At the r2SCAN with spin–orbit coupling level, rhombohedral Rb<sub>3</sub>MnIn<sub>3</sub>Br<sub>8</sub> (R-3m) shows a MAE per unit volume of -0.0018 MJ/m³. At the r2SCAN with spin–orbit coupling level, tetragonal Mn(BH<sub>4</sub>)<sub>2</sub> (I4<sub>1</sub>/acd) shows a MAE per unit volume of -0.033 MJ/m³ and a magneto-crystalline anisotropy energy E<sub>MCA</sub> of -0.018 meV per magnetic atom. According to r2SCAN with spin–orbit coupling, orthorhombic Co<sub>5</sub>IrPt<sub>6</sub> (Immm) has a MAE per unit volume of 2.49 MJ/m³, a magneto-crystalline anisotropy energy E<sub>MCA</sub> of 0.51 meV per magnetic atom, a μ₀H_a of 6.6 T, a magnetic hardness parameter κ of 1.86 and a theoretical (BH)_max of 180 kJ/m³. According to r2SCAN with spin–orbit coupling, orthorhombic Zr<sub>3</sub>Ti<sub>2</sub>Co<sub>3</sub> (Cmcm) has a MAE per unit volume of 0.031 MJ/m³ and a magneto-crystalline anisotropy energy E<sub>MCA</sub> of 0.026 meV per magnetic atom. According to r2SCAN with spin–orbit coupling, trigonal MnTi<sub>2</sub>Te<sub>6</sub> (P-3m1) has a MAE per unit volume of 1.74 MJ/m³ and a magneto-crystalline anisotropy energy E<sub>MCA</sub> of 2.7 meV per magnetic atom. According to r2SCAN with spin–orbit coupling, LaGdO2Te (I4mm) has a MAE per unit volume of 0.11 MJ/m³ and a magneto-crystalline anisotropy energy E<sub>MCA</sub> of 0.075 meV per magnetic atom. At the r2SCAN with spin–orbit coupling level, orthorhombic Mn<sub>3</sub>Pd<sub>4</sub>Pt (Cmmm) shows a MAE per unit volume of 1.80 MJ/m³, a magneto-crystalline anisotropy energy E<sub>MCA</sub> of 0.45 meV per magnetic atom, a μ₀H_a of 11 T, a magnetic hardness parameter κ of 3.76 and a theoretical (BH)_max of 32 kJ/m³. At the r2SCAN with spin–orbit coupling level, hexagonal HfCo<sub>6</sub>Si<sub>4</sub> (P-6m2) shows a MAE per unit volume of -0.094 MJ/m³ and a magneto-crystalline anisotropy energy E<sub>MCA</sub> of -0.025 meV per magnetic atom. At the r2SCAN with spin–orbit coupling level, orthorhombic Ti<sub>6</sub>Fe<sub>5</sub>Ir (Cmmm) shows a MAE per unit volume of 0.63 MJ/m³ and a magneto-crystalline anisotropy energy E<sub>MCA</sub> of 0.13 meV per magnetic atom. According to r2SCAN with spin–orbit coupling, Ni2RhCu6 (P-6m2) has a MAE per unit volume of 0.43 MJ/m³ and a magneto-crystalline anisotropy energy E<sub>MCA</sub> of 0.094 meV per magnetic atom. At the r2SCAN with spin–orbit coupling level, triclinic C<sub>26</sub>H<sub>20</sub>MnN<sub>10</sub>O<sub>4</sub>S<sub>2</sub> (P-1) shows a MAE per unit volume of 0.0017 MJ/m³ and a magneto-crystalline anisotropy energy E<sub>MCA</sub> of 0.0072 meV per magnetic atom. According to r2SCAN with spin–orbit coupling, hexagonal Mn<sub>2</sub>Ni<sub>3</sub>Si (P6<sub>3</sub>/mmc) has a MAE per unit volume of 0.25 MJ/m³ and a magneto-crystalline anisotropy energy E<sub>MCA</sub> of 0.055 meV per magnetic atom. According to r2SCAN with spin–orbit coupling, tetragonal YFe<sub>2</sub>Al<sub>2</sub>B (P4/mmm) has a MAE per unit volume of 0.052 MJ/m³ and a magneto-crystalline anisotropy energy E<sub>MCA</sub> of 0.014 meV per magnetic atom. According to r2SCAN with spin–orbit coupling, VTe (P4/nmm) has a MAE per unit volume of 0.96 MJ/m³ and a magneto-crystalline anisotropy energy E<sub>MCA</sub> of 0.30 meV per magnetic atom. According to r2SCAN with spin–orbit coupling, tetragonal Ta<sub>2</sub>FeCo<sub>9</sub> (P4/mmm) has a MAE per unit volume of -0.53 MJ/m³ and a magneto-crystalline anisotropy energy E<sub>MCA</sub> of -0.047 meV per magnetic atom. According to r2SCAN with spin–orbit coupling, tetragonal FeRh<sub>3</sub> (I4/mmm) has a MAE per unit volume of 0.39 MJ/m³ and a magneto-crystalline anisotropy energy E<sub>MCA</sub> of 0.13 meV per magnetic atom. According to r2SCAN with spin–orbit coupling, Co3Zn4 (I4/mmm) has a MAE per unit volume of 0.11 MJ/m³, a magneto-crystalline anisotropy energy E<sub>MCA</sub> of 0.019 meV per magnetic atom, a μ₀H_a of 0.40 T, a magnetic hardness parameter κ of 0.54 and a theoretical (BH)_max of 91 kJ/m³. At the r2SCAN with spin–orbit coupling level, tetragonal CrMn<sub>3</sub>Ni<sub>12</sub> (P4/mmm) shows a MAE per unit volume of -0.0085 MJ/m³ and a magneto-crystalline anisotropy energy E<sub>MCA</sub> of -0.0006 meV per magnetic atom. According to r2SCAN with spin–orbit coupling, trigonal MnFeGe (P-3m1) has a MAE per unit volume of -0.12 MJ/m³ and a magneto-crystalline anisotropy energy E<sub>MCA</sub> of -0.015 meV per magnetic atom. At the r2SCAN with spin–orbit coupling level, tetragonal V<sub>5</sub>Ge<sub>3</sub> (I4/mcm) shows a MAE per unit volume of 0.13 MJ/m³ and a magneto-crystalline anisotropy energy E<sub>MCA</sub> of 0.022 meV per magnetic atom. According to r2SCAN with spin–orbit coupling, monoclinic FeCo<sub>2</sub>ZnC (C2/m) has a MAE per unit volume of 0.23 MJ/m³ and a magneto-crystalline anisotropy energy E<sub>MCA</sub> of 0.026 meV per magnetic atom. According to r2SCAN with spin–orbit coupling, orthorhombic Ni<sub>4</sub>Pt (Imma) has a MAE per unit volume of 0.84 MJ/m³, a magneto-crystalline anisotropy energy E<sub>MCA</sub> of 0.076 meV per magnetic atom, a μ₀H_a of 3.0 T, a magnetic hardness parameter κ of 1.47 and a theoretical (BH)_max of 97 kJ/m³. According to r2SCAN with spin–orbit coupling, tetragonal TaFe<sub>2</sub>Al<sub>5</sub> (I4/mmm) has a MAE per unit volume of 0.12 MJ/m³ and a magneto-crystalline anisotropy energy E<sub>MCA</sub> of 0.043 meV per magnetic atom. At the r2SCAN with spin–orbit coupling level, orthorhombic Ca<sub>2</sub>AlCrO<sub>5</sub> (Ima2) shows a MAE per unit volume of 0.025 MJ/m³ and a magneto-crystalline anisotropy energy E<sub>MCA</sub> of 0.016 meV per magnetic atom. According to r2SCAN with spin–orbit coupling, orthorhombic CoPt<sub>5</sub> (Cmmm) has a MAE per unit volume of 0.75 MJ/m³, a magneto-crystalline anisotropy energy E<sub>MCA</sub> of 0.42 meV per magnetic atom, a μ₀H_a of 4.0 T, a magnetic hardness parameter κ of 2.07 and a theoretical (BH)_max of 44 kJ/m³. According to r2SCAN with spin–orbit coupling, A-site-ordered spinel CuInCr<sub>4</sub>S<sub>8</sub> has a MAE per unit volume of -0.021 MJ/m³ and a magneto-crystalline anisotropy energy E<sub>MCA</sub> of -0.0082 meV per magnetic atom. At the r2SCAN with spin–orbit coupling level, orthorhombic VPd<sub>4</sub>Pt<sub>3</sub> (Immm) shows a MAE per unit volume of 0.18 MJ/m³ and a magneto-crystalline anisotropy energy E<sub>MCA</sub> of 0.13 meV per magnetic atom. At the r2SCAN with spin–orbit coupling level, Fe6GaSi (P4/mmm) shows a MAE per unit volume of 0.089 MJ/m³, a magneto-crystalline anisotropy energy E<sub>MCA</sub> of 0.0087 meV per magnetic atom, a μ₀H_a of 0.12 T, a magnetic hardness parameter κ of 0.19 and a theoretical (BH)_max of 165 kJ/m³. According to r2SCAN with spin–orbit coupling, orthorhombic YV<sub>2</sub>Co<sub>10</sub> (Immm) has a MAE per unit volume of 0.90 MJ/m³, a magneto-crystalline anisotropy energy E<sub>MCA</sub> of 0.090 meV per magnetic atom, a μ₀H_a of 2.1 T, a magnetic hardness parameter κ of 0.98 and a theoretical (BH)_max of 235 kJ/m³. At the r2SCAN with spin–orbit coupling level, orthorhombic Co<sub>2</sub>B (Pnma) shows a MAE per unit volume of 0.73 MJ/m³, a magneto-crystalline anisotropy energy E<sub>MCA</sub> of 0.059 meV per magnetic atom, a μ₀H_a of 1.9 T, a magnetic hardness parameter κ of 0.97 and a theoretical (BH)_max of 192 kJ/m³. At the r2SCAN with spin–orbit coupling level, MnPd9Al2 (P4/mmm) shows a MAE per unit volume of -0.030 MJ/m³ and a magneto-crystalline anisotropy energy E<sub>MCA</sub> of -0.032 meV per magnetic atom. According to r2SCAN with spin–orbit coupling, tetragonal CuFeSe<sub>2</sub> (P-42m) has a MAE per unit volume of -0.022 MJ/m³ and a magneto-crystalline anisotropy energy E<sub>MCA</sub> of -0.012 meV per magnetic atom.